Computed values

Crystal	Symmetry	Method	Result
monoclinic Sb6O13	P2_1/m	r2SCAN meta-GGA	n(Sb 5s) per atom summed over filled states 1.0; centroid of the occupied Sb 5s PDOS (E_VBM = 0) -7.59 eV; n(Sb 5p) per atom summed over filled states 1.2; centroid of the occupied Sb 5p PDOS (E_VBM = 0) -4.98 eV; n(O 2p) per atom summed over filled states 5.0; centroid of the occupied O 2p PDOS (E_VBM = 0) -3.16 eV
monoclinic Sr3Y2UN6	C2/m	r2SCAN meta-GGA	n(Y 4d) per atom summed over filled states 1.5; centroid of the occupied Y 4d PDOS (E_VBM = 0) -1.54 eV; n(U 6d) per atom summed over filled states 2.0; centroid of the occupied U 6d PDOS (E_VBM = 0) -2.14 eV; n(U 5f) per atom summed over filled states 2.6; centroid of the occupied U 5f PDOS (E_VBM = 0) -0.91 eV